First-principles data

Task: estimate the r2SCAN result for Ag2CdGeTe3Se (space group P1).
Answer: shear modulus μ 14 GPa and modulus of elasticity in tension 38 GPa

Task: estimate the r2SCAN result for C2 N1 O1 Sc1 Zr3 (space group Pm).
Answer: ρ 6.22 g/cc, decomposition energy (negative if stable) 76 meV atom⁻¹, cohesion energy 7.29 eV/atom and density of states at the Fermi level 0.26 per eV per atom

Q: What does r2SCAN give for a Ca1 Ni2 P2(103) slab (space group I4/mmm) (NM calculation)?
A: The work function Φ is 3.75 eV.

Q: What does r2SCAN+rVV10 give for a Ge1 Se2 Sr1(112) slab (space group Pmc2₁)?
A: The surface energy per unit area is 0.59 J m⁻².

Task: estimate the the study of adsorption in HSE06+D4 (starting from r2SCAN's structures) result for a B2 Ni5(111̄) slab (space group C2/c).
Answer: Cl* adsorption energy ΔE_ads (hybrid DFT, HSE06+D4) -1.77 eV

Task: estimate the PBEsol result for Hf5N2 (space group C2/c).
Answer: average volume per atom 16.1 A^3/atom

Task: estimate the r2SCAN result for Al1 Fe1 O6 Sr2 (space group P4/mmm).
Answer: total magnetic moment per atom 0.36 Bohr magnetons per atom

Q: What does r2SCAN give for B1 Ga1 O4 Pb1 (space group Pnma)?
A: The enthalpy of formation is -2.09 eV/atom.

Task: estimate the r2SCAN+rVV10 result for trigonal iron thiogallate.
Answer: ρ 3.85 g/cc and decomposition energy (negative if stable) 27 meV atom⁻¹

Q: What does r2SCAN give for the (010) surface of CaNb2O4 (space group Pbcm)?
A: The semi-local DFT electron affinity (EA) is 0.44 eV and the VBM depth below vacuum (semi-local functional) is 1.96 eV.

Q: What does r2SCAN give for Ag2Al13 (space group P-1)?
A: The calculated E_gap is 0.00 eV.

Q: What does r2SCAN+rVV10 give for LiSc3Te4 (space group I4/mmm)?
A: The elongation of the Wulff shape is 1, the flatness of the equilibrium crystal shape is 1.01, the surface energy weighted by Wulff facet area fractions is 0.503 J m⁻², the ΔEf (5 nm particle) is -1.228 eV/atom and the sphericity of the equilibrium crystal shape is 0.81.